Computed values

Ru(10-11) slab with a single Ga-for-Ru substitution at 2.3 Å depth / r2SCAN+rVV10 on rescaled rev-vdW-DF2 geometries (remark: the same calculation in rev-vdW-DF2 missed its lab check on pure metals) / formation energy of substitutional Ga at the Ru site relative to GaH3(g) − 3/2 H2(g) and Ru(s): -1.51 eV / impurity segregation energy, E(this site) − E(same site type 4.4 Å deep): 0.17 eV